| Formula | Symmetry | System | Functional | Remark | Result |
|---|---|---|---|---|---|
| GeTeZr | No. 129 | Hf on the Zr site, 25% Hf | HSE06 hybrid DFT | - | calculated energy gap between occupied and unoccupied states 0.097 eV |
| 2H-S₂Ta | - | 2D sheet, 3 layers | PBE+D3(BJ) | - | electronic DOS in a window of about ±0.2 eV centered on the Fermi energy 0.739 states/eV per atom |
| ordered In₀.₇₅Al₀.₁₂₅Ga₀.₁₂₅Te | No. 38 | - | r2SCAN meta-GGA | - | hole effective mass (harmonic mean over directions) 0.363 mₑ; mixing enthalpy with respect to Cmcm In₃GaTe₄ and Cmcm In₃AlTe₄ 0.061 meV per atom |
| ordered GaTe₀.₅Se₀.₅ | No. 160 | 2D sheet, 4 layers | HSE06@PBE | doubtful | electron affinity (EA) 3.64 eV |